First-principles data

* clean Si(001)-2×1 with rebonded SB steps, reaction Ge2H6(g) → Ge2H5* + H* (dissociative adsorption) at two neighbouring rebonded atoms at a step's foot (bare Si and bare Si), 4.73 nm² cell: rev-vdW-DF2//r2SCAN+rVV10 (remark: not checked against measurements; other bonds change too; the steps were kept buckled, though a level form with spins is lower in some methods) adsorption energy before reaction (negative if bound) -0.76 eV
* α-cristobalite SiO2(101) with 4.9 F per nm², etch step (*O)3SiF + H(g) → (*O)2SiHF + *O• (H• breaking the Si-O back bond, from the Si side), 1.63 nm² cell: HSE06-D3(BJ)//r2SCAN+rVV10 with a ωB97M-V cluster correction (remark: not checked against measurements) reactant adsorption energy (negative if bound) 0.00 eV, reaction energy from separated reactants to product 1.90 eV